Calculated properties

compound	symmetry	system	functional	remark	result
ScC	Pnma	(112) face	PBEsol	-	surface energy 1.76 J/m2
NiAs-type ScTe	P63/mmc	-	r²SCAN	-	magnetic moment 0.00 μB/atom
Hf7N8	P-1	-	r²SCAN+rVV10	-	volume 12.1 Å³/atom
Zr5InPb3	P63/mcm	-	r²SCAN	-	calculated band gap 0.00 eV
Mg3CrV16O36	P1	-	r²SCAN+U	-	bulk modulus 73 GPa
LuAM (Lu4Al2O9)	-	-	r²SCAN+U ΔSCF, scaled to measurement	-	estimated energy of Ce³⁺'s lowest 4f-5d absorption 3.11 eV
MgNb2B6	P6/mmm	-	r²SCAN	-	calculated band gap 0.00 eV
Ti7GeO16	Pc	-	the study of doping limits (r²SCAN, against HSE06's band edges)	-	n-type doping limit below the conduction-band bottom 0.03 eV
CdS	P6_3mc	(11-23) face	r²SCAN+rVV10	may be polar	surface energy 0.70 J/m2
tetragonal TiSnO3	-	-	r²SCAN	-	density 5.37 g/cm³; energy above competing phases 94 meV/atom; cohesive energy 5.76 eV/atom
Be2Ge2AsP3	C2	-	r²SCAN+rVV10	-	density 3.84 g/cm³; energy above competing phases 3 meV/atom; cohesive energy 4.02 eV/atom
Y3C	Immm	-	rev-vdW-DF2	-	barrier to sliding 13.82 meV/Å²; barrier to sliding, at the harder gap if there are two 13.82 meV/Å²
scheelite HfGeO4	-	(001) face	r²SCAN+rVV10	-	ionization potential 7.91 eV
Bi2OSe2	P4/nmm	-	G0W0@r²SCAN, before the exciton	-	calculated band gap by G0W0, before the exciton 1.23 eV
CrSI	Pmmn	-	HSE06	-	calculated band gap 1.36 eV
Pt3Ge2	Pnma	(101) face	r²SCAN	-	surface energy 1.10 J/m2
Cu20TaO12(AsO4)7	P1	-	r²SCAN+U	-	density 5.48 g/cm³; energy above competing phases 25 meV/atom
ordered Sr0.25Ca0.75O	Pm-3m	-	r²SCAN	-	shear modulus 74 GPa; Young's modulus 182 GPa
AcIr2Zn4	P4_2/mnm	(100) face	r²SCAN	-	work function 2.73 eV
MnSn8Ge7F48	Fmmm	-	r²SCAN0	-	volume 17.7 Å³/atom
GeSiSe3	P21/c	-	HSE06+D3	-	volume 24.2 Å³/atom
Zr2CuSi2	C2/m	(20-1) face	r²SCAN+rVV10	-	work function 3.32 eV
ordered SrSe0.5S0.5	R-3m	-	r²SCAN	-	binding energy of a hydrogen-like donor 77.1 meV; orbital radius of a hydrogen-like donor 9.0 Å; static permittivity that screens a point charge 10.5
sulvanite-type Cu3TaSe4	-	(100) face	the study of adsorption in HSE06 (starting from r²SCAN+rVV10's structures)	-	adsorption energy of H by HSE06 0.91 eV
Na2HfCl6	R-3	(0001) surface	r²SCAN+rVV10	-	semilocal electron affinity 3.67 eV; semilocal ionisation energy 8.23 eV
Gd5N	R-3m	-	r²SCAN+rVV10	-	magnetic moment 1.49 μB/atom
Ti2Ge	P6_3/mmc	-	r²SCAN	-	largest atomic moment 0.42 μB; magnetisation 0.00 T; size of the spin polarisation at Fermi level 0.00 %; lead of parallel spins over the best other order -8 meV per magnetic atom
RbCu3TiSe4	P-43m	-	HSE06	-	calculated band gap 2.40 eV
In31RuO32	I4mm	-	r²SCAN	-	formation energy -1.49 eV/atom
SmGaTe2	R-3m	-	r²SCAN	-	bulk modulus 32 GPa
Ti2Zn3	P4/m	-	r²SCAN	-	shear modulus 48 GPa; Young's modulus 126 GPa
Cu	Pm-3m	treated as non-magnetic	r²SCAN	-	formation energy 0.04 eV/atom